DFT results

Formula, Space group, System, Theory, Remark, Result, experiment
Ba3SiSe5, I4/mcm, -, hybrid DFT (HSE06), -, calculated minimum vertical band gap 2.477 eV; orientationally averaged effective hole mass (harmonic average) 0.532 mₑ, "Ba3SiSe5 (orthorhombic, Pnma): band gap 2.58 eV"
RhCo3Pt2, P2/m, -, DFT (PBEsol), -, E_form -0.02 eV/atom, -
ScTa2Fe3, P4/mmm, -, EV93, -, density of states within about 0.4 eV of the Fermi energy 0.639 states/eV per atom; spin polarization near the Fermi level 56.00 %; max. atomic spin moment m_s 1.044 μB, -
MnCo2Al, Fm-3m, +1.6% biaxial strain in the (001) plane, hybrid DFT (HSE06), doubtful, cell volume per atom 13.7 Å³ per atom, -